{"compound": "Zn8Si18O41(BO3)2", "space_group": "P1", "method": "r2SCAN", "total magnetic moment per atom [μB per atom]": 0.00}
{"compound": "Ti2PoO6", "space_group": "C2/c", "method": "r²SCANh", "total magnetic moment per atom [μB per atom]": 0.00}
{"compound": "BaSbF5", "space_group": "Pbcm", "method": "r²SCAN+rVV10", "total magnetic moment per atom [μB per atom]": 0.00}
{"compound": "Mg2CdSeS2", "space_group": "Cmc21", "method": "r²SCAN+rVV10", "total magnetic moment per atom [μB per atom]": 0.00}
{"compound": "Sc4Hf2Tc3Al3", "space_group": "P-3m1", "method": "r2SCAN", "total magnetic moment per atom [μB per atom]": 0.00}
{"compound": "IrAgPb2", "space_group": "Fm-3m", "method": "r2SCAN", "total magnetic moment per atom [μB per atom]": 0.00}
{"compound": "MgBe2Te3", "space_group": "Cc", "method": "r²SCAN+rVV10", "total magnetic moment per atom [μB per atom]": 0.00}
{"compound": "MgCd4Ge2Te4Se3", "space_group": "P3m1", "method": "r²SCAN+rVV10", "total magnetic moment per atom [μB per atom]": 0.00}
{"compound": "NiInO3", "space_group": "P63/mmc", "method": "r2SCAN", "total magnetic moment per atom [μB per atom]": 0.00}
{"compound": "ZrNb2", "space_group": "Fd-3m", "method": "r²SCAN+D4", "remark": "the magnetic order is undecided", "total magnetic moment per atom [μB per atom]": 0.13}
{"compound": "HgGa2P3H3Te", "space_group": "Cmc2_1", "method": "HSEsol", "total magnetic moment per atom [μB per atom]": 0.00}
{"compound": "Tl3PO4", "space_group": "P6_3", "method": "r2SCAN", "total magnetic moment per atom [μB per atom]": 0.00}
{"compound": "Hf2ZrO", "space_group": "Cc", "method": "r2SCAN", "total magnetic moment per atom [μB per atom]": 0.00}
{"compound": "Rb2CuNbTe4", "space_group": "Fddd", "method": "r²SCAN+rVV10", "total magnetic moment per atom [μB per atom]": 0.00}
{"compound": "Li2MgCdP2", "space_group": "P-4m2", "method": "r2SCAN", "total magnetic moment per atom [μB per atom]": 0.00}
{"compound": "Ca2FeTaO6", "space_group": "R3", "method": "r²SCAN+U+rVV10", "total magnetic moment per atom [μB per atom]": 0.00}
{"compound": "MgHf2RhPt2Sb3", "space_group": "P3m1", "method": "r2SCAN", "total magnetic moment per atom [μB per atom]": 0.00}
{"compound": "ScSb(BO3)2", "space_group": "R-3", "method": "r2SCAN", "total magnetic moment per atom [μB per atom]": 0.00}
{"compound": "TlAlO2", "space_group": "Ima2", "method": "r²SCAN+rVV10", "total magnetic moment per atom [μB per atom]": 0.00}
{"compound": "NaAg2", "space_group": "Fd-3m", "method": "revTPSS", "total magnetic moment per atom [μB per atom]": 0.00}
{"compound": "Cs2LiCu5Se6", "space_group": "P4_2/nnm", "method": "PBEsol", "total magnetic moment per atom [μB per atom]": 0.00}
{"compound": "Li2Sc2CO2", "space_group": "R-3m", "method": "r2SCAN", "total magnetic moment per atom [μB per atom]": 0.00}
{"compound": "TiTc2Ga", "space_group": "Fm-3m", "method": "PBEsol", "total magnetic moment per atom [μB per atom]": 0.00}
{"compound": "molybdenite (MoS2)", "space_group": "P6_3/mmc", "method": "r²SCAN+D4", "total magnetic moment per atom [μB per atom]": 0.00}